DFT results

Calculations on Na3MoO3F3 [R3] with r2SCAN with independent particles and HSE06's gap, at 589 nm yield a birefringence at 589 nm (if below the direct band gap) of 0.203 and a sub-direct-gap refractive index n(589 nm) of 1.72.
Calculations on K2AgRhCl6 [P-3m1, trigonal] with r2SCAN+rVV10 with independent particles and HSE06's gap, at 589 nm yield a birefringence at 589 nm (if below the direct band gap) of 0.032 and a sub-direct-gap refractive index n(589 nm) of 1.90.